First-principles data

## Ti7TaC8 [Fm-3m], dilute-limit Fe incorporation
r2SCAN results
remark: it replaces Ta; with a chemical potential of -1.95 eV for the replaced atom
enthalpy of dissolution of the solute from its elemental form: 2.07 eV

## (010)-oriented Cs5FeO4 surface [P21/c], outermost layer Cs, subsurface Cs and Cs
r2SCAN+U+rVV10 results
remark: The ionisation energy lies outside the usual range, so it may be wrong
shift of the outer Cs atoms toward the vacuum, relative to the slab midplane: -0.01 angstrom

## (001)-oriented LiIrB surface [Fddd], outermost layer 2 Li, subsurface Ir
r2SCAN results
work function: 3.36 eV

## Ba2Mg3F10 [C2/m], Mg self-interstitial
HSE06 results
remark: further charges may be stable
(2+/+) level relative to the valence band maximum: 8.33 eV
(2+/+) level's depth below the conduction band minimum: 1.16 eV
(+/0) level relative to the valence band maximum: 8.50 eV
donor ionization energy (+/0): 0.98 eV

## CdGaSbS [R3m], Si incorporated on the Ga sublattice
r2SCAN+rVV10 with HSE06 band edges results
(+/0) level relative to the valence band maximum: 0.90 eV
donor ionization energy (+/0): 0.01 eV

## Nb3Se5Cl7 [P21/m], (10-1) surface, ending in 3 Se over Cl
r2SCAN+rVV10 results
scalar surface stress ½ Tr f (positive if tensile): 0.0 N/m

## TmMn12 [I-4m2], dilute-limit Cr incorporation
r2SCAN results
remark: it replaces Mn; with a chemical potential of 0.0 eV for the replaced atom
enthalpy of dissolution of the solute from its elemental form: 0.09 eV

## Ba4B2ON4 [Cmce], H interstitial defect
r2SCAN with HSE06 band edges results
(+/-) level relative to the valence band maximum: 2.36 eV
(+/-) level's depth below the conduction band minimum: 1.64 eV